Simulation summary

Zr3FeCo8 in P-4m2 by DFT (r2SCAN) → volume 13.4 Å³/atom
tetragonal HfWO4 in I41/amd, tetragonal by r2SCAN+U → volume 10.5 Å³/atom
hexagonal Sc2ZnS in P63/mmc, hexagonal by DFT (r2SCAN) → volume 19.3 Å³/atom
monoclinic Hg3SbBr2Cl in Pm, monoclinic by r2SCAN+rVV10 → volume 32.5 Å³/atom
monoclinic Ag3ZnIn in P21/m, monoclinic by DFT (r2SCAN) → volume 17.6 Å³/atom
double perovskite Ca2InTaO6 by r2SCAN+rVV10 → volume 12.4 Å³/atom
tetragonal Ag2InAlTe4 in I-4, tetragonal by DFT (r2SCAN) → volume 32.4 Å³/atom
monoclinic YRe2SiC in C2/m, monoclinic by DFT (r2SCAN) → volume 15.5 Å³/atom
trigonal TbCrTeO6 in P-31c, trigonal by r2SCAN+U → volume 12.4 Å³/atom
orthorhombic NbNiSi2 in Pnma, orthorhombic by DFT (r2SCAN) → volume 14.3 Å³/atom
tetragonal AgIn5Te8 in P-42m, tetragonal by hybrid DFT (HSE06) → volume 36.0 Å³/atom
monoclinic Sr2PtZnGa2 in Cm, monoclinic, spin polarization neglected by DFT (r2SCAN) → volume 23.6 Å³/atom